{"formula": "Sr2RhGa6(10-10) surface", "sg": "P-3m1", "case": "15.6 Å thick film", "xc": "PBEsol", "⟨d_NN⟩ [Å]": 2.686, "slab thickness between the outermost nuclei [Å]": 14.17, "shortest interatomic distance [Å]": 2.500}
{"formula": "Ir4Cu", "sg": "I4/m", "case": "Ag on the Ir site, 25% Ag-doped", "xc": "PBEsol", "electronic DOS in a window of about ±0.4 eV centered on the Fermi energy [states/eV per atom]": 0.981}